- Al2 N8 Si3 Zn3 (Pm), C incorporated on the N sublattice (C_N) (site 7 of 8), x_C = 12.5%: HSE12s density of states within about 0.4 eV of the Fermi level 0.101 states/eV per atom
- Sb3 Se2 (R3̄m): r2SCAN+D3(BJ) density of states within about 0.4 eV of the Fermi level 0.490 states/eV per atom
- Al1 Pt1 Y4 Zn2 (R3̄m), Cd incorporated on the Zn sublattice (Cd_Zn), on 1 of 8 sublattice sites: HSE06 hybrid DFT density of states within about 0.4 eV of the Fermi level 0.436 states/eV per atom
- Ga1 Pd9 Ta2 (P4/mmm): r2SCAN meta-GGA density of states within about 0.4 eV of the Fermi level 0.666 states/eV per atom